Calculated properties

| compound | symmetry | system | functional | remark | result |
|---|---|---|---|---|---|
| Ca4P6N12S | #217 | hole-type charge carriers | r2SCAN + SOC | - | Seebeck coefficient at 600 K and a carrier concentration of 1e+18 cm⁻³ 796 μV/K; Seebeck coefficient at 600 K and a carrier concentration of 1e+19 cm⁻³ 598 μV/K; Seebeck coefficient at 600 K and a carrier concentration of 1e+20 cm⁻³ 400 μV/K; Seebeck coefficient at 600 K and a carrier concentration of 1e+21 cm⁻³ 207 μV/K |
| Zn6VO16P3 | #1 | conduction electrons | HSE06 + SOC | The electrons are so heavy that they may hop rather than move in bands, which the calculation assumes | Seebeck coefficient at 600 K and a carrier concentration of 1e+18 cm⁻³ -761 μV/K; Seebeck coefficient at 600 K and a carrier concentration of 1e+19 cm⁻³ -563 μV/K; Seebeck coefficient at 600 K and a carrier concentration of 1e+20 cm⁻³ -364 μV/K; Seebeck coefficient at 600 K and a carrier concentration of 1e+21 cm⁻³ -160 μV/K |
| Ag3SeO4F | #215 | hole-type charge carriers | HSE06 + SOC | - | Seebeck coefficient at 600 K and a carrier concentration of 1e+18 cm⁻³ 773 μV/K; Seebeck coefficient at 600 K and a carrier concentration of 1e+19 cm⁻³ 575 μV/K; Seebeck coefficient at 600 K and a carrier concentration of 1e+20 cm⁻³ 379 μV/K; Seebeck coefficient at 600 K and a carrier concentration of 1e+21 cm⁻³ 200 μV/K |
| ScBaNaSi2O7 | #11 | conduction electrons | r2SCAN + SOC | - | Seebeck coefficient at 600 K and a carrier concentration of 1e+18 cm⁻³ -531 μV/K; Seebeck coefficient at 600 K and a carrier concentration of 1e+19 cm⁻³ -336 μV/K; Seebeck coefficient at 600 K and a carrier concentration of 1e+20 cm⁻³ -167 μV/K; Seebeck coefficient at 600 K and a carrier concentration of 1e+21 cm⁻³ -89 μV/K |
| TeO2 | Pmc21 | electrons | HSE06 + SOC | - | Seebeck coefficient at 600 K and a carrier concentration of 1e+18 cm⁻³ -695 μV/K; Seebeck coefficient at 600 K and a carrier concentration of 1e+19 cm⁻³ -497 μV/K; Seebeck coefficient at 600 K and a carrier concentration of 1e+20 cm⁻³ -303 μV/K; Seebeck coefficient at 600 K and a carrier concentration of 1e+21 cm⁻³ -130 μV/K |
| NaBaIrH6 | F-43m | holes | r2SCAN + SOC | The holes are so heavy that they may hop rather than move in bands, which the calculation assumes | Seebeck coefficient at 600 K and a carrier concentration of 1e+18 cm⁻³ 827 μV/K; Seebeck coefficient at 600 K and a carrier concentration of 1e+19 cm⁻³ 628 μV/K; Seebeck coefficient at 600 K and a carrier concentration of 1e+20 cm⁻³ 429 μV/K; Seebeck coefficient at 600 K and a carrier concentration of 1e+21 cm⁻³ 227 μV/K |
| rhombohedral yttrium oxyfluoride | - | hole-type charge carriers | HSE06 + SOC | - | Seebeck coefficient at 600 K and a carrier concentration of 1e+18 cm⁻³ 782 μV/K; Seebeck coefficient at 600 K and a carrier concentration of 1e+19 cm⁻³ 584 μV/K; Seebeck coefficient at 600 K and a carrier concentration of 1e+20 cm⁻³ 386 μV/K; Seebeck coefficient at 600 K and a carrier concentration of 1e+21 cm⁻³ 189 μV/K |
| Al4CdP4Se | #160 | hole-type charge carriers | HSE06 + SOC | - | Seebeck coefficient at 600 K and a carrier concentration of 1e+18 cm⁻³ 555 μV/K; Seebeck coefficient at 600 K and a carrier concentration of 1e+19 cm⁻³ 358 μV/K; Seebeck coefficient at 600 K and a carrier concentration of 1e+20 cm⁻³ 180 μV/K; Seebeck coefficient at 600 K and a carrier concentration of 1e+21 cm⁻³ 92 μV/K |
| Ba3BiN | P63/mmc | holes | HSE06 + SOC | - | Seebeck coefficient at 600 K and a carrier concentration of 1e+18 cm⁻³ 468 μV/K; Seebeck coefficient at 600 K and a carrier concentration of 1e+19 cm⁻³ 275 μV/K; Seebeck coefficient at 600 K and a carrier concentration of 1e+20 cm⁻³ 117 μV/K; Seebeck coefficient at 600 K and a carrier concentration of 1e+21 cm⁻³ 51 μV/K |
| Mg4Bi2O9 | #165 | conduction electrons | HSE06 + SOC | - | Seebeck coefficient at 600 K and a carrier concentration of 1e+18 cm⁻³ -453 μV/K; Seebeck coefficient at 600 K and a carrier concentration of 1e+19 cm⁻³ -260 μV/K; Seebeck coefficient at 600 K and a carrier concentration of 1e+20 cm⁻³ -100 μV/K |
| HfSr2S4 | #55 | hole-type charge carriers | r2SCAN + SOC | - | Seebeck coefficient at 600 K and a carrier concentration of 1e+18 cm⁻³ 586 μV/K; Seebeck coefficient at 600 K and a carrier concentration of 1e+19 cm⁻³ 390 μV/K; Seebeck coefficient at 600 K and a carrier concentration of 1e+20 cm⁻³ 209 μV/K; Seebeck coefficient at 600 K and a carrier concentration of 1e+21 cm⁻³ 82 μV/K |
| GaBe2CuTe4 | #121 | hole-type charge carriers | HSE06 + SOC | - | Seebeck coefficient at 600 K and a carrier concentration of 1e+18 cm⁻³ 516 μV/K; Seebeck coefficient at 600 K and a carrier concentration of 1e+19 cm⁻³ 325 μV/K; Seebeck coefficient at 600 K and a carrier concentration of 1e+20 cm⁻³ 164 μV/K; Seebeck coefficient at 600 K and a carrier concentration of 1e+21 cm⁻³ 59 μV/K |